Calculated properties

Q: What does GGA-PBEsol give for InCu3 [No. 187] (remark: doubtful)?
A: The density of states within about 0.2 eV of the Fermi energy is 0.263 states/eV per atom.

Q: What does GGA-PBEsol give for Cu2Ga3 [No. 164] (on the lattice of Cu2Al3)?
A: The density of states within about 0.2 eV of the Fermi energy is 0.362 states/eV per atom.

Q: What does LAK give for Mn2FeNi [No. 25] (at 2 GPa)?
A: The density of states within about 0.2 eV of the Fermi energy is 1.063 states/eV per atom and the mean magnitude of the group velocity on the Fermi surface is 2.235 10⁵ m/s.

Q: What does r2SCAN+SOC give for YPd [No. 63]?
A: The density of states within about 0.2 eV of the Fermi energy is 0.644 states/eV per atom and the mean magnitude of the group velocity on the Fermi surface is 4.789 10⁵ m/s.

Task: estimate the AM05 result for Ti2PdNi3Al2 [No. 115] (+4.5% shear strain between [001] and [100]).
Answer: density of states within about 0.2 eV of the Fermi energy 0.788 states/eV per atom, ΔE vs. the undeformed cell 6.827 meV per atom and shear stress 3.960 GPa

Q: What does HSE give for YRh2Sn [I4/mmm] (+1.5% shear strain between [110] and [001])?
A: The density of states within about 0.2 eV of the Fermi energy is 0.259 states/eV per atom, the mean magnitude of the group velocity on the Fermi surface is 7.681 10⁵ m/s, the ΔE vs. the undeformed cell is 0.862 meV per atom and the shear stress is 1.052 GPa.

Q: What does TM give for B2 PdCu [Pm-3m] (-1.5% biaxial strain in the (111) plane)?
A: The density of states within about 0.2 eV of the Fermi energy is 0.905 states/eV per atom, the mean magnitude of the group velocity on the Fermi surface is 3.263 10⁵ m/s, the ΔE vs. the undeformed cell is 7.783 meV per atom and the average in-plane normal stress (+ tensile, − compressive) is -5.856 GPa.

Task: estimate the r²SCAN result for CaBiN [No. 59].
Answer: density of states within about 0.2 eV of the Fermi energy 0.129 states/eV per atom

Task: estimate the r2SCAN+D3(BJ) result for Zr3Sn [No. 59].
Answer: density of states within about 0.2 eV of the Fermi energy 0.759 states/eV per atom

Q: What does LDA (VWN) give for V4PdZn [No. 123]?
A: The density of states within about 0.2 eV of the Fermi energy is 1.070 states/eV per atom.

Q: What does BLYP give for Sc4Zn3Si [No. 166]?
A: The density of states within about 0.2 eV of the Fermi energy is 0.730 states/eV per atom.

Q: What does GGA-PBEsol give for Cu2Ag2Al [No. 139]?
A: The density of states within about 0.2 eV of the Fermi energy is 0.259 states/eV per atom, the ħω_p (directional average) is 7.311 eV, the basal-plane Drude plasma energy ħω_p is 7.561 eV, the unscreened plasma frequency along c is 6.782 eV, the orientation-averaged ρλ product is 10.05 10⁻¹⁶ Ω m² and the ρλ figure of merit for basal-plane transport is 9.124 10⁻¹⁶ Ω m².

Q: What does MS-PBEl give for CaRu2Sb2 [No. 139] (on the lattice of LaRu2Sb2)?
A: The density of states within about 0.2 eV of the Fermi energy is 0.338 states/eV per atom.

Task: estimate the LDA (VWN) result for Sc2Se [I4/mmm].
Answer: density of states within about 0.2 eV of the Fermi energy 0.849 states/eV per atom

Task: estimate the HSE result for BaY2Si6 [No. 166] (remark: doubtful).
Answer: density of states within about 0.2 eV of the Fermi energy 0.456 states/eV per atom

Q: What does GGA-PBEsol give for ScHfMo4 [No. 216] (at 10 GPa)?
A: The density of states within about 0.2 eV of the Fermi energy is 0.698 states/eV per atom.

Q: What does r²SCAN give for Mg2ScCu [No. 139]?
A: The density of states within about 0.2 eV of the Fermi energy is 0.668 states/eV per atom.

Task: estimate the r²SCAN result for BaTeSe2 [No. 99] (remark: doubtful: the k-points may have missed a band edge, or a crossing of bands).
Answer: density of states within about 0.2 eV of the Fermi energy 0.014 states/eV per atom

Task: estimate the HSE result for Cu6Ge2S [No. 189] (on the lattice of Pd6Ge2S).
Answer: density of states within about 0.2 eV of the Fermi energy 0.273 states/eV per atom

Q: What does GGA-PBEsol give for Ta2WCB2 [No. 38]?
A: The density of states within about 0.2 eV of the Fermi energy is 0.541 states/eV per atom, the ħω_p (directional average) is 4.127 eV and the orientation-averaged ρλ product is 11.80 10⁻¹⁶ Ω m².

Q: What does r2SCAN-L give for B20 PtAl (+1.2% uniaxial strain along [111])?
A: The density of states within about 0.2 eV of the Fermi energy is 0.222 states/eV per atom, the ΔE vs. the undeformed cell is 1.228 meV per atom and the applied uniaxial stress (σ > 0 for tension) is 2.296 GPa.

Task: estimate the GGA-PBEsol result for Nb4Au3 [No. 191] (remark: doubtful).
Answer: density of states within about 0.2 eV of the Fermi energy 0.947 states/eV per atom

Task: estimate the SOGGA result for rock-salt scandium monosulfide.
Answer: density of states within about 0.2 eV of the Fermi energy 0.492 states/eV per atom and mean magnitude of the group velocity on the Fermi surface 7.734 10⁵ m/s

Task: estimate the DFT-LDA result for MoZn3 [No. 123] (on the lattice of TaZn3).
Answer: density of states within about 0.2 eV of the Fermi energy 0.759 states/eV per atom and mean magnitude of the group velocity on the Fermi surface 3.622 10⁵ m/s